Simulation summary

We ran DFT-r2SCAN on AsRhTi (Pnma, No. 62) and found that its interband ε2 (3 eV) is 15 and its interband ε2 (5 eV) is 7.8.
When AgAuZn (P63/mmc, No. 194) is calculated with DFT-r2SCAN, the interband ε2 (0.5 eV) is 65, the interband ε2 (0.75 eV) is 29, the interband ε2 (1 eV) is 23, the interband ε2 (1.25 eV) is 15, the interband ε2 (1.5 eV) is 14 and the interband ε2 (2 eV) is 7.5.
We ran DFT-r2SCAN on GaNi7Sb2 (I4/mmm, No. 139) and found that its interband ε2 (0.5 eV) is 61, its interband ε2 (0.75 eV) is 81, its interband ε2 (1 eV) is 61, its interband ε2 (1.25 eV) is 46, its interband ε2 (1.5 eV) is 32 and its interband ε2 (2 eV) is 17.
When Pt3Sn2 (Cmcm, No. 63) is calculated with DFT-r2SCAN, the interband ε2 (3 eV) is 14 and the interband ε2 (5 eV) is 8.1.